Calculated properties

r²SCAN run on rhombohedral MgPt4CuGa2 in R-3m finished: resistivity–mean free path product along the worst axis = 10.3 ×10⁻¹⁶ Ω m²
r²SCAN run on monoclinic La3Ni3Si in C2/m finished: resistivity–mean free path product along the worst axis = 40.6 ×10⁻¹⁶ Ω m²
r²SCAN run on tetragonal Ga2Al in P4/mmm finished: resistivity–mean free path product along the worst axis = 7.13 ×10⁻¹⁶ Ω m²
r²SCAN run on orthorhombic TiTaCo in Fmmm finished: resistivity–mean free path product along the worst axis = 17.5 ×10⁻¹⁶ Ω m², transport spin polarization = -8 %